Crystal; Case; Theory; Remark; Result
protonolysis reaction IrF6(g) + HCl(g) → IrClF5(g) + HF(g); -; r2SCAN-D4//ωB97X-D3(BJ); "the same calculation in ωB97M-V missed its lab check on activation energies; one step's saddle wasn't found in DFT; strong spin-orbit coupling is left out"; transition-state enthalpy at 298 K (relative to the separated reactants, quartet path, step 2 of 2) 164.2 kJ/mol
the gas-phase reaction Si(CH3)3(N(CH3)2) + Si(NH2)4 → Si(CH3)3(NH2) + Si(NH2)3(N(CH3)2); "second reactant: a molecular model of an amino group; surface modeled: silicon nitride"; ωB97M-V//ωB97X-D3(BJ); not checked against measurements; H(TS) − ΣH(isolated starting reactants) at 298 K for step 1 of 2 on the singlet path 105.5 kJ mol⁻¹
exchange reaction MoF6(g) + AlH3(g) → MoHF5(g) + AlH2F(g); -; ωB97M-V//ωB97X-D3(BJ); not checked against measurements; H(TS) − ΣH(isolated starting reactants) at 298 K for step 2 of 2 on the singlet path -99.2 kJ mol⁻¹
gas-phase metathesis [Cu(acac)2] + AlH3 → [CuH(acac)] + AlH2(acac); acac: acetylacetonate; r2SCAN-D4//ωB97X-D3(BJ); "not checked against measurements; a far lower saddle may exist"; transition-state enthalpy at 298 K (relative to the separated reactants, doublet path, step 1 of 2) -110.6 kJ/mol
insertion reaction HfF4 + SiH2 → Hf(SiH2F)F3 in the gas phase; -; PBE0-D3(BJ)//ωB97X-D3(BJ); the same calculation in ωB97M-V missed its lab check on activation energies; H(TS) − ΣH(isolated starting reactants) at 298 K for step 2 of 2 on the singlet path -120.0 kJ mol⁻¹
gas-phase reaction Ru(C2H5)Cp(CO)2 + cyclo[CH2SiH2CH2SiH2] → Ru(CH2SiH2CH2SiH2CH2CH3)Cp(CO)2; "second reactant: a molecular model of a carbosilane ring of two Si; surface modeled: a low-k organosilicate"; PBE0-D3(BJ)//ωB97X-D3(BJ); "not checked against measurements; part of the path wasn't followed, so the barrier may be higher"; H(TS) − ΣH(isolated starting reactants) at 298 K for step 2 of 2 on the singlet path 174.1 kJ mol⁻¹
the gas-phase silylation Ir(C2H4)2Cp + SiH4 → Ir(C2H4)2(SiH3) + CpH; -; ωB97M-V//ωB97X-D3(BJ); not checked against measurements; H(TS) − ΣH(isolated starting reactants) at 298 K for step 2 of 2 on the singlet path 123.8 kJ mol⁻¹
the gas-phase ligand exchange Ir(MeCp)(chd) + Al(CH3)3 → Ir(CH3)(chd) + Al(MeCp)(CH3)2; chd: 1,3-cyclohexadiene; PBE0-D3(BJ)//ωB97X-D3(BJ); not checked against measurements; H(TS) − ΣH(isolated starting reactants) at 298 K for step 1 of 2 on the singlet path 79.5 kJ mol⁻¹
gas-phase ligand exchange Cu(iPr-amd) + Al(CH3)2Cl → CuCl + Al(iPr-amd)(CH3)2; iPr-amd: N,N'-diisopropylacetamidinate; PW6B95-D3(BJ)//ωB97X-D3(BJ); not checked against measurements; H(TS) − ΣH(isolated starting reactants) at 298 K for step 2 of 2 on the singlet path -211.9 kJ mol⁻¹
gas-phase oxidative addition Rh(MeCp) + SiH2Cl2 → Rh(SiH2Cl)(MeCp)Cl; -; PW6B95-D3(BJ)//ωB97X-D3(BJ); the same calculation in ωB97M-V missed its lab check on activation energies; H(TS) − ΣH(isolated starting reactants) at 298 K for step 2 of 2 on the singlet path -133.7 kJ mol⁻¹
the gas-phase ligand exchange WH2Cp2 + AlH3 → WH3Cp + AlH2Cp; -; PW6B95-D3(BJ)//ωB97X-D3(BJ); "not checked against measurements; strong spin-orbit coupling is left out"; H(TS) − H(separated reactants) at 298 K for triplet step 1 of 2 86.4 kJ mol⁻¹
the gas-phase oxidative addition RhCp + CH4 → RhH(CH3)Cp; -; PBE0-D3(BJ)//ωB97X-D3(BJ); the same calculation in ωB97M-V missed its lab check on activation energies; H(TS) − ΣH(isolated starting reactants) at 298 K for step 2 of 2 on the singlet path 3.4 kJ mol⁻¹
insertion reaction MoO2Br2 + SiH2 → MoO2(SiH2Br)Br in the gas phase; -; ωB97M-V//ωB97X-D3(BJ); this method missed its lab check on activation energies; H(TS) − ΣH(isolated starting reactants) at 298 K for step 2 of 2 on the singlet path -159.8 kJ mol⁻¹
exchange reaction Ni(CH2CHCH2)2(g) + AlH3(g) → NiH(CH2CHCH2)(g) + AlH2(CH2CHCH2)(g); -; PBE0-D3(BJ)//ωB97X-D3(BJ); not checked against measurements; H(TS) − ΣH(isolated starting reactants) at 298 K for step 2 of 2 on the singlet path -103.5 kJ mol⁻¹
gas-phase oxidative addition RhCp + Si2H6 → Rh(SiH3)2Cp; -; ωB97M-V//ωB97X-D3(BJ); this method missed its lab check on activation energies; H(TS) − H(separated reactants) at 298 K for triplet step 2 of 2 -124.4 kJ mol⁻¹
exchange reaction AlH(CH3)2(g) + Zn(C2H5)2(g) → AlH(C2H5)(CH3)(g) + Zn(C2H5)(CH3)(g); -; PBE0-D3(BJ)//ωB97X-D3(BJ); "not checked against measurements; the saddle lies below the separated products; part of the path wasn't followed, so the barrier may be higher"; singlet TS enthalpy at 298 K with respect to the isolated reactants -49.1 kJ mol⁻¹
gas-phase abstraction pathway from MoO2I2 + CH3 to MoO2I + CH3I; -; ωB97M-V//ωB97X-D3(BJ); "this method missed its lab check on activation energies; the saddle lies below the separated products; part of the path wasn't followed, so the barrier may be higher"; transition-state enthalpy at 298 K (relative to the separated reactants, doublet path) 24.7 kJ/mol
gas-phase reaction RuCp2 + Si(NH2)4 → Ru(NH2)Cp + Si(NH2)3(cyclo[CHCHCHCHCH]); "second reactant: a molecular model of an amino group; surface modeled: silicon nitride"; PBE0-D3(BJ)//ωB97X-D3(BJ); "not checked against measurements; another of the model's groups binds in the highest saddle, which may lie too low"; H(TS) − ΣH(isolated starting reactants) at 298 K for step 2 of 2 on the singlet path 270.3 kJ mol⁻¹
gas-phase oxidative addition of SiH2Cl2 to RhCl(CO) to form RhH(SiHCl2)Cl(CO); -; ωB97M-V//ωB97X-D3(BJ); "this method missed its lab check on activation energies; a lower saddle may exist"; H(TS) − H(separated reactants) at 298 K for triplet step 2 of 2 60.1 kJ mol⁻¹
gas-phase protolysis Si(CH3)3(N(CH3)2) + HI → SiI(CH3)3 + HN(CH3)2; -; r2SCAN-D4//ωB97X-D3(BJ); the same calculation in ωB97M-V missed its lab check on activation energies; H(TS) − ΣH(isolated starting reactants) at 298 K for step 2 of 2 on the singlet path 6.8 kJ mol⁻¹
homogeneous gas-phase ligand-transfer reaction [Ni(allyl)(Cp)] + BH3 → [NiH(Cp)] + BH2CH2CHCH2; -; ωB97M-V//ωB97X-D3(BJ); not checked against measurements; H(TS) − ΣH(isolated starting reactants) at 298 K for step 1 of 2 on the singlet path 20.2 kJ mol⁻¹
the gas-phase oxidative addition Ru(dmbd)(CO)2 + H2 → RuH2(dmbd)(CO)2; dmbd: 2,3-dimethylbutadiene; PW6B95-D3(BJ)//ωB97X-D3(BJ); "the same calculation in ωB97M-V missed its lab check on activation energies; a lower saddle may exist"; H(TS) − ΣH(isolated starting reactants) at 298 K for step 2 of 2 on the singlet path -35.1 kJ mol⁻¹
exchange reaction BBr3(g) + AlCl3(g) → BBr2Cl(g) + AlBrCl2(g); -; PBE0-D3(BJ)//ωB97X-D3(BJ); not checked against measurements; H(TS) − ΣH(isolated starting reactants) at 298 K for step 2 of 2 on the singlet path -36.2 kJ mol⁻¹
exchange reaction IrF6(g) + Al(C2H5)3(g) → Ir(C2H5)F5(g) + Al(C2H5)2F(g); -; PW6B95-D3(BJ)//ωB97X-D3(BJ); "not checked against measurements; strong spin-orbit coupling is left out"; transition-state enthalpy at 298 K (relative to the separated reactants, quartet path, step 1 of 2) -254.1 kJ/mol